Computed values

## Li2Fe2Si4O11 in P-1
r2SCAN+U results
magnetic polarization J: 0.44 T